According to HSE06, MgZn$_4$Se$_5$ (magnesium zinc selenide) (space group I-4m2, tetragonal) (-3% (001) biaxial strain) has a calculated smallest direct gap of 2.632 eV.